{"compound": "HfBe", "space_group": "Cmcm", "system": "(010) surface", "method": "r²SCAN", "surface energy [J/m²]": 1.78}
{"compound": "BaRhGe3", "space_group": "I4mm", "system": "(112) surface", "method": "r²SCAN", "surface energy [J/m²]": 0.84}
{"compound": "hafnium germanate(001)", "space_group": "#88", "method": "r²SCAN", "surface energy [J/m²]": 1.19}
{"compound": "RhPt5Sn2", "space_group": "I4mm", "system": "(105) surface", "method": "r²SCAN", "surface energy [J/m²]": 1.62}
{"compound": "spinel MgRh2O4(331)", "method": "r2SCAN+rVV10", "remark": "may be polar", "surface energy [J/m²]": 2.34}
{"compound": "NaSrPd4", "space_group": "Cmmm", "system": "(010) surface, another cut", "method": "LDA", "surface energy [J/m²]": 1.20}
{"compound": "ThGeSi", "space_group": "I-4m2", "system": "(001) surface", "method": "r2SCAN+rVV10", "surface energy [J/m²]": 0.96}
{"compound": "KCu2Se2(001)", "space_group": "#139", "method": "GGA-PBE", "surface energy [J/m²]": 0.24}
{"compound": "ZrTe", "space_group": "P-6m2", "system": "(10-11) surface", "method": "r2SCAN+rVV10", "surface energy [J/m²]": 1.32}
{"compound": "AcAlSi(11-22)", "space_group": "#187", "method": "r²SCAN", "surface energy [J/m²]": 0.99}
{"compound": "LuIrBi(111)", "space_group": "#216", "method": "r2SCAN+rVV10", "surface energy [J/m²]": 1.29}
{"compound": "Th2N2Se(01-12)", "space_group": "#164", "method": "r2SCAN+rVV10", "surface energy [J/m²]": 1.24}
{"compound": "Ir3Ge7(111)", "space_group": "#229", "method": "r²SCAN", "surface energy [J/m²]": 0.98}
{"compound": "LaYTe3(101)", "space_group": "#62", "method": "r2SCAN+rVV10", "surface energy [J/m²]": 0.61}
{"compound": "AcAlN2", "space_group": "Cmce", "system": "(110) surface", "method": "r2SCAN+rVV10", "surface energy [J/m²]": 1.48}
{"compound": "LaHTe(10-13)", "space_group": "#194", "method": "r2SCAN+rVV10", "surface energy [J/m²]": 0.95}
{"compound": "thorium monotelluride(10-10)", "space_group": "#187", "method": "r2SCAN+rVV10", "surface energy [J/m²]": 1.06}
{"compound": "BaTh2Au2", "space_group": "I4/mmm", "system": "(105) surface", "method": "r²SCAN", "surface energy [J/m²]": 0.90}
{"compound": "antiperovskite La3InC(111)", "method": "GGA-PBE", "remark": "perhaps lowered by a distortion", "surface energy [J/m²]": 0.75}
{"compound": "Ba2MgAl4Si(001)", "space_group": "#99", "method": "GGA-PBE", "surface energy [J/m²]": 0.22}
{"compound": "BaBeS2", "space_group": "P21/c", "system": "(110) surface", "method": "r2SCAN+rVV10", "surface energy [J/m²]": 0.57}
{"compound": "Ca3La8N9H2", "space_group": "R3m", "system": "(0001) surface", "method": "r2SCAN+rVV10", "surface energy [J/m²]": 0.59}
{"compound": "Pd2ZrSn(111)", "space_group": "#225", "method": "r²SCAN", "surface energy [J/m²]": 1.43}
{"compound": "Li2Cu3Ge(10-11)", "space_group": "#166", "method": "r²SCAN", "surface energy [J/m²]": 1.10}
{"compound": "LaAl3Ge(103)", "space_group": "#123", "method": "GGA-PBE", "surface energy [J/m²]": 0.65}
{"compound": "La7Te8(100)", "space_group": "#225", "method": "r2SCAN+rVV10", "surface energy [J/m²]": 0.56}
{"compound": "LaPdBi(110)", "space_group": "#129", "method": "r²SCAN", "surface energy [J/m²]": 0.60}
{"compound": "YRhSi3(100)", "space_group": "#107", "method": "r²SCAN", "surface energy [J/m²]": 1.23}
{"compound": "FeSi-type PtGa(201)", "method": "r²SCAN", "surface energy [J/m²]": 1.34}
{"compound": "Pd6P(201)", "space_group": "#123", "method": "r²SCAN", "surface energy [J/m²]": 1.55}
{"compound": "KPtH(101)", "space_group": "#139", "method": "r2SCAN+rVV10", "surface energy [J/m²]": 0.19}
{"compound": "barium disilicate(010)", "space_group": "#31", "method": "r2SCAN+rVV10", "surface energy [J/m²]": 0.64}